Calculated properties

## MnS6F2 (C2/m), sheet, 1 layer
HSE12s results
remark: not the ground state
total magnetic moment per atom: 0.6 μB per atom

## (10-11)-oriented Al4 Co3 surface (R-3m, no. 166), 10.2 Å film
r2SCAN+rVV10 results
total magnetic moment per atom: 0.2 μB per atom

## (110)-oriented B1 Co1 Ni2 surface (Cmcm, no. 63), 12.9 Å film
DFT (PBEsol) results
total magnetic moment per atom: 0.4 μB per atom

## (11-20)-oriented Cr1 Rb1 Se2 surface (R-3m, no. 166), 5.7 Å film
r2SCAN+rVV10 results
total magnetic moment per atom: 0.8 μB per atom

## SmNbO4 (C2/c)
HSE06 hybrid DFT results
total magnetic moment per atom: 0.8 μB per atom

## (100)-oriented Fe5 Ga1 surface (C2/m, no. 12), 6.9 Å film
DFT (PBEsol) results
total magnetic moment per atom: 2.0 μB per atom

## FeIr2Pd (R-3m), (11-20) surface, 8.1 Å film
vdW-DF results
total magnetic moment per atom: 0.7 μB per atom

## (010)-oriented Ba1 Cr1 Cu1 Te3 surface (P21/m, no. 11), 4.2 Å film
optB88-vdW results
total magnetic moment per atom: 0.5 μB per atom

## B1 Fe1 Ir1, (100)-cut slab, about 8 Å thick (on the ordered crystal's own axes), with Co for the outermost Fe
HSE06 hybrid DFT results
total magnetic moment per atom: 0.9 μB per atom

## Mn1 Si1 Sr1 (P4/nmm, no. 129)
PBEsol+SOC results
total magnetic moment per atom: 0.7 μB per atom

## Co1 Fe3 Ni12 (Amm2, no. 38)
r2SCAN meta-GGA results
total magnetic moment per atom: 1.2 μB per atom

## (110)-oriented Cr1 F6 K2 Na1 surface (Fm-3m, no. 225), 8.8 Å film
r2SCAN meta-GGA results
total magnetic moment per atom: 0.3 μB per atom

## Cl2 H4 Mn1 O1 S1 (C2, no. 5)
r2SCAN+D3(BJ) results
total magnetic moment per atom: 0.6 μB per atom

## Ag1 Br3 Cl3 Cs1 Ru1 (P1, no. 1)
HSE06 hybrid DFT results
total magnetic moment per atom: 0.2 μB per atom

## PrZnSbO (P4/nmm)
TASK results
total magnetic moment per atom: 0.5 μB per atom

## (010)-oriented Ca1 Ir1 O4 surface (P21/c, no. 14), 7.7 Å film
HSE06 hybrid DFT results
remark: doubtful
total magnetic moment per atom: 0.2 μB per atom

## Ti4Ir2Co (R-3m)
DFT (PBEsol) results
total magnetic moment per atom: 0.1 μB per atom

## (001)-oriented Co1 Fe1 Ni1 surface (Pnma, no. 62), 3.7 Å film
HISS results
total magnetic moment per atom: 2.0 μB per atom

## Co3Si (Pmmn)
DFT (PBEsol) results
total magnetic moment per atom: 0.7 μB per atom

## In1 O6 Re1 Sr2 (P21/c, no. 14)
DFT (PBEsol) results
total magnetic moment per atom: 0.2 μB per atom

## C1 Ho2 N2 O2 (P-3m1, no. 164)
HSE06 hybrid DFT results
total magnetic moment per atom: 1.1 μB per atom

## Pd2 Pt2 Sn1, (100)-cut slab, about 9 Å thick ({100} on the underlying tetragonal axes), with Ni for the outermost Pd
HSE06 hybrid DFT results
total magnetic moment per atom: 0.1 μB per atom

## (001)-oriented Fe1 Zn2 surface (Cmcm, no. 63), 8.4 Å film
r2SCAN+rVV10 results
total magnetic moment per atom: 0.9 μB per atom

## (11-20)-oriented F6 Mn1 Ni1 surface (R-3, no. 148), 9.9 Å film
HSE06 hybrid DFT results
total magnetic moment per atom: 0.6 μB per atom